Calculated properties

| Compound | Symmetry | System | Method | Mean-field Curie temperature from linear-response theory [K] | Paramagnetic Curie temperature θp from linear-response theory [K] | Linear-response magnon bandwidth W [meV] | Spin-wave stiffness D from linear response [meV Å²] |
|---|---|---|---|---|---|---|---|
| Fe2Co3Al | P-3m1, No. 164 | transition: Curie | r2SCAN linear response | 2539 | 2174 | 1324 | 718 |
| VMnFe4Si2 | R-3m | transition: Curie | r2SCAN linear response | 622 | 586 | 324 | 416 |